First-principles data

According to PBEsol ΔSCF on r2SCAN geometries, a Zr atom (bonded to 6 O at 2.04 to 2.25 Å; 3.4 Å from the defect's centre; 3.1 Å into the orthorhombic Hf0.5Zr0.5O2 from the electrode's outer plane that the polarization points towards) at C on O's site (in the electrode's outer plane that the polarization points towards) in a stack of orthorhombic Hf₀.₅Zr₀.₅O₂ MIM structure (W(001) electrodes, O excess of 6.0 atoms/nm²) (remark: atoms' shifts narrowly missed their lab check; one small model of the interface; the stack has a lower, rebuilt form; atoms move off their sites; a final state screened by an electron from the metal, up to 1 eV under the poorly screened one; the oxide's binding energies are probably too high) has a Zr 3d core-level shift relative to the free ZrF₄ molecule (solid BE from EF, molecular BE from E_vac) of -9.21 eV.